Computed values

With DFT (PBEsol), we obtain for Co₃Ir in Pmm2, orthorhombic a ρa(300 K) of 14 μΩ cm, a b-axis resistivity at 300 K of 18 μΩ cm and a resistivity ρc at T = 300 K of 21 μΩ cm. Calculations on BaGe₃Pd in I4mm, tetragonal with DFT (r2SCAN) yield a ρa(300 K) of 19 μΩ cm and a resistivity ρc at T = 300 K of 35 μΩ cm. With DFT (r2SCAN), we obtain for DyCd2 in P6/mmm a ρa(300 K) of 31 μΩ cm and a resistivity ρc at T = 300 K of 26 μΩ cm. Calculations on ordered Hf₀.₅Zr₀.₅C in P4/mmm, tetragonal with DFT (r2SCAN) yield a ρa(300 K) of 17 μΩ cm and a resistivity ρc at T = 300 K of 16 μΩ cm. With PBEsol + spin-orbit coupling, we obtain for TaRh3Al2 in P4/mmm a ρa(300 K) of 9.2 μΩ cm and a resistivity ρc at T = 300 K of 7.9 μΩ cm. With DFT (r2SCAN), we obtain for FeNbP in Pnma, orthorhombic a ρa(300 K) of 61 μΩ cm, a b-axis resistivity at 300 K of 39 μΩ cm and a resistivity ρc at T = 300 K of 49 μΩ cm. Calculations on diniobium carbide in Pnma, orthorhombic with DFT (r2SCAN) yield a ρa(300 K) of 41 μΩ cm, a b-axis resistivity at 300 K of 41 μΩ cm and a resistivity ρc at T = 300 K of 30 μΩ cm. In the lab, Nb2C (hcp, P63/mmc) shows a resistivity of 65 μΩ cm (298 K). With DFT (r2SCAN), we obtain for MoN in P63/mmc a ρa(300 K) of 14 μΩ cm and a resistivity ρc at T = 300 K of 58 μΩ cm. With DFT (r2SCAN), we obtain for indium triphosphide in R3̄m, rhombohedral a ρa(300 K) of 82 μΩ cm and a resistivity ρc at T = 300 K of 70 μΩ cm. Calculations on In₂Pd₈S in P4/mmm, tetragonal with DFT (r2SCAN) yield a ρa(300 K) of 26 μΩ cm and a resistivity ρc at T = 300 K of 31 μΩ cm. Calculations on SmPdTl in P-62m with DFT (r2SCAN) yield a ρa(300 K) of 77 μΩ cm and a resistivity ρc at T = 300 K of 32 μΩ cm. With DFT (r2SCAN), we obtain for CuIr₂Y₂ in Immm, orthorhombic a ρa(300 K) of 35 μΩ cm, a b-axis resistivity at 300 K of 33 μΩ cm and a resistivity ρc at T = 300 K of 34 μΩ cm. With DFT (r2SCAN), we obtain for ZrRe2 in P63/mmc a ρa(300 K) of 68 μΩ cm and a resistivity ρc at T = 300 K of 61 μΩ cm. Calculations on AuGeIn₂Sr in I4mm, tetragonal with DFT (r2SCAN) yield a ρa(300 K) of 14 μΩ cm and a resistivity ρc at T = 300 K of 47 μΩ cm. With DFT (PBEsol), we obtain for beta-O₅PV₂ in I4₁/amd, tetragonal a ρa(300 K) of 310 μΩ cm and a resistivity ρc at T = 300 K of 280 μΩ cm. With PBEsol + spin-orbit coupling, we obtain for Sc4Sb3Se in Cmmm a ρa(300 K) of 23 μΩ cm, a b-axis resistivity at 300 K of 21 μΩ cm and a resistivity ρc at T = 300 K of 22 μΩ cm.